Simulation summary

Compound	Space group	Theory	Remark	net magnetic moment μ [μB per atom]
monoclinic OsPt3Sb3As3Te2	#4	r2SCAN+rVV10	-	0.00
tetragonal BaIn2Al2	#139	r2SCAN+rVV10	-	0.00
rhombohedral Sr6LaPd17	#160	r2SCAN meta-GGA	-	0.00
tetragonal V2W3Hg	#129	r2SCAN meta-GGA	the magnetic order is undecided	0.00
LiTi4S8	F-43m	DFT (PBEsol)	-	0.00
monoclinic Li3Tl2Cd6InTe4Se8	#3	r2SCAN+rVV10	-	0.00
Cs2KLuH6	Fm-3m	r2SCAN meta-GGA	-	0.00
rhombohedral CuIrTe2	#166	r2SCAN+rVV10	-	0.00